First-principles data

With M06-2X, we obtain for ordered W0.5Mo0.5STe (No. 160) a calculated maximum gap around the Fermi energy of 2.756 eV and a calculated energy gap between occupied and unoccupied states of 2.756 eV.

Calculations on Cr1 N6 Ta3 Ti4 (No. 12) with PBEsol+DMFT yield a maximum dynamically screened moment of a d shell in the paramagnetic state of 0.877 μ_B, a maximum instantaneous local moment of a d shell of 2.130 μ_B and a quasiparticle mass renormalization of 1.395.